Computed values

## ilmenite-type LiNbO$_{3}$
G0W0 with spin-orbit coupling results
computed band gap: 6.03 eV
experiment: LiNbO3 (trigonal, R3c): band gap 4.2 eV (single crystal)

## Ba8Sr7CaTi16O48 (I4/mmm), (110) surface
r2SCAN results
surface energy: 1.17 J/m²

## Sb1 Si4 Te5 (Immm, #71)
r2SCAN+rVV10 results
volume: 25.3 Å³ per atom

## Mg1 Si1 (P2$_{1}$/m, #11)
PBEsol results
shear modulus: 31 GPa
Young's modulus: 79 GPa

## CoAl5 (I4/mcm)
r2SCAN results
net magnetic moment: 0.00 μB per atom

## S1 Sc2 (R$\bar{3}$m, #166)
r2SCAN+rVV10 results
mean surface energy of the equilibrium shape: 1.031 J/m²
share of the equilibrium shape on its main form of face: 84 %
flatness of the equilibrium shape: 1
elongation of the equilibrium shape: 1
formation energy of a 5 nm particle: -1.208 eV per atom

## H1 I1 Rb2 S1 (P2$_{1}$/m, #11)
evGW0 from r2SCAN results
least direct gap by evGW0: 6.36 eV

## Ca1 Rh4 Y1 (F$\bar{4}$3m, #216)
r2SCAN results
shear modulus: 62 GPa
Young's modulus: 163 GPa